Simulation summary

| compound | symmetry | case | functional | remark | result |
|---|---|---|---|---|---|
| a-In–Ga–Zn–O with cation ratio In:Ga:Zn = 1:3:2 | - | O atom (bonded to 1 Ga and 2 Zn; 3.44 Å from the defect) at an O vacancy with one H 3.6 Å away (charge -1; as H on metal; the missing O was bonded to 1 Ga and 3 Zn; the metals nearest to the vacant site are Zn at 1.2 Å, Ga at 1.6 Å, Zn at 2.4 Å, Ga at 3.0 Å and Ga at 3.5 Å) | r2SCAN meta-GGA | such values missed their lab check; a learned potential made the glass; metals trap two of the electrons, and in HSE06 such forms are almost never as stable as charge +1 | C_Q (e²qQ/h) of ¹⁷O 5.23 MHz; asymmetry parameter η of the electric field gradient tensor 0.36 |
| gaseous ClNO | - | name: nitrosyl chloride | binary-encounter-Bethe (BEB) theory on G0W0 levels//ωB97X-D3(BJ) | this method missed its lab check | peak total electron-impact ionisation cross-section 6.54 Å² |
| amorphous In-Ga-Zn oxide (In:Ga:Zn = 2:1:3) | - | O atom (neighbours Zn at 1.95 Å (which has 4 O), Zn at 1.96 Å (4 O), Zn at 1.96 Å (4 O), In at 2.39 Å (6 O)), defect-free, quenched sample 3, 1 eV broadening, energy scale calibrated to ZnO's measured peak | r2SCAN with a full core hole | such values missed their lab check; a learned potential made the glass | O K-edge absorption threshold (taken at a cross-section of 0.25 Mb) 531.70 eV; O K-edge XAS centroid (528–548 eV) 538.48 eV; energy position of peak 1 of 4 in the O K-edge X-ray absorption near-edge structure 533.5 eV; energy of the 2nd of 4 maxima in the oxygen K-edge X-ray absorption spectrum 534.9 eV; energy of the 3rd of 4 peaks in the O K-edge XAS spectrum 537.7 eV; position of the 4th of 4 absorption peaks at the O K edge 545.9 eV |
| gas-phase abstraction W((CH3)3CN)2(N(CH3)2)2 + OH → W(CH3C(CH2)(CH3)N)((CH3)3CN)(N(CH3)2)2 + H2O | - | - | transition-state theory with Eckart tunneling on ωB97M-V//ωB97X-D3(BJ) | not checked against measurements; overstated, as the saddle lies below the reactants | common logarithm of the limiting high-pressure reaction probability per collision at 100 °C -3.0; common logarithm of the limiting high-pressure reaction probability per collision at 200 °C -3.3; common logarithm of the limiting high-pressure reaction probability per collision at 300 °C -3.5; common logarithm of the limiting high-pressure reaction probability per collision at 400 °C -3.5 |
| bixbyite Sc₂O₃ | - | V_Sc center, at the Sc site with 6 O neighbors (average distance 2.12 Å), spin moment 1 μB in the 0 charge state and 0 μB in the -1 charge state | DD-r2SCAN | one charge is never the lowest (negative U); such values missed their lab check | Franck–Condon shift d_FC in charge state 0, from the geometry of charge state -1 1.57 eV; mean number of phonons emitted (Huang–Rhys factor) on relaxing in charge state 0 from the charge -1 geometry 28; ħω_eff, charge state q = 0, along the 0/-1 configuration coordinate 51 meV; Franck–Condon shift d_FC in charge state -1, from the geometry of charge state 0 1.64 eV; mean number of phonons emitted (Huang–Rhys factor) on relaxing in charge state -1 from the charge 0 geometry 31; ħω_eff, charge state q = -1, along the 0/-1 configuration coordinate 49 meV |
| non-crystalline Hf₂Si₂O₅N₂ | - | one Ar atom, at rest in the lowest-energy site of one cell, centered 3.1 Å from the nearest atom of the pristine glass, shortest contact Ar–O 3.12 Å | r2SCAN+rVV10 | a learned potential made the glass | Bader charge on Ar -0.02 e; largest atomic displacement u_max (glass atoms only) 0.06 Å; glass-network distortion energy ΔE_dist 0.01 eV |
| film of HfO₂ on SiO₂-covered Si(110) | - | Hf atom (bonded to 6 O at 1.89 to 2.72 Å; 5.2 Å from the defect's centre; 2.2 Å into the amorphous HfO2 from the SiO2/HfO2 interface nearest the channel's lower face) at interstitial H (charge -1; 3.7 Å into the amorphous HfO2 from the SiO2/HfO2 interface nearest the channel's lower face) in a stack | PBEsol ΔSCF on HSE06 geometries | atoms' shifts narrowly missed their lab check; one small model of the interface; includes a wider rearrangement of the stack; a final state kept from drawing electrons into an empty level; the frozen core made Hf's shifts 21% too large in test molecules | Hf 4f BE shift (reference: mean peak position inside the amorphous HfO₂, defect absent) -0.11 eV; hafnium 4f chemical shift excluding final-state screening, referred to the average photoemission line inside the amorphous HfO₂ film without the defect -0.18 eV; Hf 4f binding energy shift arising from final-state effects, relative to the average line inside the amorphous HfO₂ in the absence of the defect 0.07 eV |
| bare GaN(10-10) | - | ordered monolayer of the sulfonic acid C18H38O3S (R-SO3H → RSO3* + H*, R = octadecyl, H* on a surface anion), 2.43 molecules per nm², 2 per cell | optB88-vdW on rev-vdW-DF2 geometries | not checked against measurements | monolayer formation energy per molecule from the uncoated substrate and the vapor (negative values favorable) -5.85 eV |
| AlN(10-10), with one NH2 on each top Al and one H on each top N | - | band of the scissor of NH2 bonded to Al (the higher in wavenumber of 2 such; 2 modes per cell) at the reacting site after the step N-H* + N-Hf(NH2)3* → (N)2Hf(NH2)2* + NH3 (earlier: HfCl4 binds at N-H and loses Cl as HCl, then NH3 replaces the grafted group's Cl with NH2, releasing HCl (three times)), 0.9 nm² cell | rev-vdW-DF2 | the product may have lower forms | mean harmonic wavenumber weighted by IR intensity 1525 cm-1 |
| clean MgO(100) | - | surface Mg atom (bonded to 5 O, and to O of the adsorbate; 0.1 Å above the adsorbate-free surface's top heavy atom) beside intact adsorbed iPrOH, at a coverage of 0.71/nm² | PBEsol ΔSCF on r2SCAN+rVV10 geometries | its calibration, in a metal, may not carry over | Mg 2p3/2 BE (vs. E_vac of the adsorbate-free surface, one-point calibration to experiment) 53.54 eV |
| substitutionally Ag-doped Σ5 (310)[001] symmetric tilt GB in fcc Cu | - | GB doped with 1 Ag per 0.20 nm², tension along z (GB normal) at 0 K, ε_xx = ε_yy = 0, 40-site bicrystal, min. width 3.6 Å, inter-GB distance 12 Å, ε_zz referred to the undoped bicrystal length, σ_zz > 0 for tension | DFT (PBEsol) | - | σ_n at ε = 0% -1.2 GPa; σ_n at ε = 3% 4.2 GPa; σ_n at ε = 6% 8.7 GPa; σ_n at ε = 9% 12.2 GPa; σ_n at ε = 12% 15.2 GPa; σ_n at ε = 15% 17.5 GPa |
| metathesis reaction GaH₂(C₂H₅) + BH₃ → GaH₃ + BH₂CH₂CH₃ in the gas phase | - | - | CCSD(T)//ωB97X-D3(BJ) | not checked against measurements | molar reaction enthalpy Δ_rH at T = 298 K -21.3 kJ mol⁻¹ |
| diffusion of the interstitial O along the coincidence interface of tetragonal MoSi2(110) with N-terminated TiN(111) | - | commensurate 4:9 interface supercell, rotated 0.1°, TiN strained 0.9%/0.6% | RPBE | the same calculation in r2SCAN missed its lab check; an idealized interface | point-defect segregation energy from bulk MoSi₂ (negative if exothermic) -3.26 eV |
| amorphous In-Ga oxide (In:Ga = 1:5) | - | O atom (neighbours Ga at 1.80 Å (which has 4 O), Ga at 1.98 Å (5 O), In at 2.19 Å (4 O); 2.37 Å from the defect) at an O vacancy with one H 2.8 Å away (charge 0; as H on metal; the missing O was bonded to 1 In and 2 Ga; the metals nearest to the vacant site are Ga at 2.1 Å, In at 2.2 Å, Ga at 2.6 Å, In at 2.8 Å and Ga at 3.2 Å) | LAK on r2SCAN geometries | a learned potential made the glass; this form is never the stable one in HSE06 | s-like net spin within the atom's PAW radius 0.004 electrons; p-projected spin density integrated over the atomic PAW sphere 0.062 electrons |
| H_i defect in amorphous In-Ga-Zn oxide, cation ratio In:Ga:Zn = 5:1:6 | - | averaged across samples | HISS + transition-state theory with r2SCAN prefactors | a learned potential made the glass; the activation energy is too high, to judge by measurements | log₁₀(D / cm² s⁻¹) at 100 °C for E_F = E_CBM, including trapping at q = -1 -16.4; log₁₀(D / cm² s⁻¹) at 200 °C for E_F = E_CBM, including trapping at q = -1 -13.1 |
| single Cl-for-O substitution in amorphous-phase In₂O₃ | - | - | HSE06 hybrid DFT | a learned potential made the glass; not checked against measurements; the sites that gave a value needn't be typical; some of the neutral vacancies are shallow in r2SCAN, and may ionise in a larger cell | standard deviation over sites of the Fermi level, counted upwards from the conduction band minimum, at which the ion takes two electrons and parts into a neutral O vacancy and a distant ion (charge +1) 0.12 eV |
| zircon (ZrSiO₄) | - | V_Zr center, charge -1, spin 1/2, about C1 symmetry, nucleus: O with 1 Si at 1.63 Å and 2 Zr at 2.13 to 2.34 Å, 2.76 Å from the atom with the most spin | DD-PBE0 on HSE06 geometries | this charge is never the stable one; the state is in doubt; the sign means little, as η is near 1 | ¹⁷O quadrupolar coupling constant C_Q 2.81 MHz |
| HfSiO₄ | I4₁/amd, tetragonal | Al_Si-Al_Si, charge -1, spin 1/2, about Cs symmetry, nucleus: Al with 4 O at 1.72 to 1.73 Å, part of the defect, 3.29 Å from the atom with the most spin | HSE06 hybrid DFT | this charge is never the stable one; the isotropic part lacks core polarization | smallest-magnitude principal value of the ²⁷Al hyperfine tensor -2.35 MHz; intermediate-magnitude principal value of the ²⁷Al hyperfine tensor -3.37 MHz; largest-magnitude principal component of A(²⁷Al) -3.81 MHz |
| AlI3 adsorbed on Al-terminated θ-CuAl2(001) precovered with 2.2 Me-amd per nm² | - | 1.83 nm² cell, Me-amd: N,N'-dimethylacetamidinate | rev-vdW-DF2 | the layer rearranges into a higher form than its reference, and a lower one may exist; the layer has a lower arrangement that the search missed | net atoms-in-molecules (AIM) charge of the adsorbate -1.14 e; Δφ on adsorption 1.12 eV; highest harmonic vibrational frequency of the adsorbate 298 cm-1 |
| TiAl | P4/mmm, tetragonal | suspended (111)-oriented film, 3.01 nm in thickness,, hkl in the four-atom-cell setting, 13 atomic layers, 300 K, current along [11̄0], resolved by projection on atomic spheres | r2SCAN meta-GGA | magnetic here, unlike the bulk, perhaps spuriously; functionals differ widely on its moments | ballistic conductance projected onto layer 1 from the top (Al + Ti), normalized to the total 5.5 %; ballistic conductance projected onto layer 2 from the top (Al + Ti), normalized to the total 7.7 %; ballistic conductance projected onto layer 3 from the top (Al + Ti), normalized to the total 7.8 %; ballistic conductance projected onto layer 4 from the top (Al + Ti), normalized to the total 8.0 %; ballistic conductance projected onto layer 5 from the top (Al + Ti), normalized to the total 8.3 %; ballistic conductance projected onto layer 6 from the top (Al + Ti), normalized to the total 8.4 % |
| non-crystalline Ga-Zn oxide of metal composition Ga:Zn = 1:1 | - | O atom (of a hydroxyl; neighbours Zn at 2.04 Å (which has 4 O), Zn at 2.08 Å (4 O), Zn at 2.15 Å (4 O); H at 0.983 Å; 0.98 Å from the defect) at interstitial H (charge +1; as a hydroxyl; nearest metals Zn at 2.4 Å, Zn at 2.5 Å, Zn at 2.5 Å, Ga at 3.0 Å and Zn at 3.0 Å), broadening = 1 eV, energy calibrated to expt. ZnO peak | LAK with a full core hole on r2SCAN geometries | not checked against measurements; a learned potential made the glass | O K-edge peak absorption cross section (single peak) 1.72 Mb |
| bilayer model 2 of a-SiO₂ on top of a-InGaZnO₄ | - | O atom (bonded to 2 Si at 1.60 to 1.62 Å with an angle of 131°; 2.3 Å from the defect's centre; 3.8 Å into the amorphous SiO2 from the interface) at an O vacancy with added 2 F (charge 0; 5.3 Å into the amorphous SiO2 from the interface) in a stack | r2SCAN ΔSCF on HSE06 geometries | atoms' shifts narrowly missed their lab check; one small model of the interface; includes this model's interface dipole | O 1s BE shift (reference: mean peak position inside the amorphous InGaZnO₄, defect absent) 2.15 eV |
| one additional Sc atom in an sp²-bonded amorphous BN network | - | charge state q = +2, electron chemical potential at midgap, average over the cells' most stable sites | r2SCAN meta-GGA | not checked against measurements; the glass is a bond-switching model; charge or spin leaves the guest in some cells; the guest binds to a flaw of the glass in some cells; the glass settled further in some cells | solution energy relative to bulk Sc -1.90 eV; solution energy relative to an isolated Sc atom -5.91 eV |
| HCOOH* → HCOO* + H* on Ru(0001) at a TMM precoverage of 2.9 nm⁻² | - | 1.02 nm² cell, tmm: trimethylenemethane | harmonic transition-state theory on optB88-vdW//rev-vdW-DF2 | the same calculation in rev-vdW-DF2 missed its lab check on clean surfaces' barriers; the barrier may be too high, as the path starts above the reactants' lowest state; any barrier to entering the layer is left out | log10 of the reactive sticking coefficient at 300 °C, neglecting site blocking by the layer -3.1 |